With PBEsol, we obtain for Co5Te8 (C2/m) (remark: doubtful) an energy of formation of -0.2 eV per atom.
With HSE06, we obtain for orthorhombic perovskite VScO3 (+1% [010] uniaxial strain) a net moment of 0.4 μB per atom.